First-principles data

tetragonal Pr3Mo2N6 (I4/mmm, #139) | r²SCAN (remark: 4f levels left out) | calculated band gap 0.0 eV
cubic Cs2KCuF6 (Fm-3m, #225) | r2SCAN+U | E_f -2.6 eV atom⁻¹